Compound & Space group & System & Functional & Result \\
\hline
ZrCd2 & I41/amd & -2.25% biaxial strain in the (001) plane & r2SCAN & volume 21 Å³/atom \\
D019 InNi$_{3}$ & - & - & HSE06 & net magnetic moment μ 0.4 μB/atom \\